Simulation summary

Ag interstitial in a-Ni55W45, relaxed from the largest voids, mean over sites
functional: DFT (r2SCAN)
remark: not checked against measurements; a learned potential made the glass; other atoms move most in some hops
solution energy at the easiest hop's saddle (against bulk Ag): 3.32 eV